bare tungsten(110), reaction Hf(MeCp)2Me2 → C14H19Hf* + H* (by C-H scission; Hf(MeCp)2Me2 = dimethylbis(methylcyclopentadienyl)hafnium) at a full inhibitor layer of aniline (bound by aniline → C6H6N* + ½ H2; 2.7 per nm²), less one molecule per cell,, 1.48 nm² of surface per supercell
functional: r²SCAN+rVV10
d<sub>TS</sub>(C–H), reacting atoms: 1.46 Å
d<sub>TS</sub>(H–W), reacting atoms: 1.86 Å
d<sub>TS</sub>(C–W), reacting atoms: 2.30 Å

bare ruthenium(0001), reaction Hf(NMe2)4 → C8H23HfN4* + H* (by C-H scission; Hf(NMe2)4 = tetrakis(dimethylamido)hafnium) at a full inhibitor layer of diethyl disulfide (bound by Et2S2 → 2 C2H5S*; 2.5 per nm²), 1.57 nm² of surface per supercell
functional: r²SCAN+rVV10
remark: the inhibitors move aside, over an unknown barrier
d<sub>TS</sub>(C–H), reacting atoms: 1.82 Å
d<sub>TS</sub>(H–Ru), reacting atoms: 1.73 Å
d<sub>TS</sub>(C–Ru), reacting atoms: 2.66 Å